Task: estimate the vdW-DF-cx result for SrCuIrGe2 (I-4m2, tetragonal) (remark: doubtful: it includes the strain energy of another functional's geometry).
Answer: heat of formation -0.44 eV atom⁻¹

Q: What does PET-OMAD-S+D3(BJ) (machine-learned potential) give for MgSiP2 (Cm, monoclinic)?
A: The heat of formation is -0.33 eV atom⁻¹.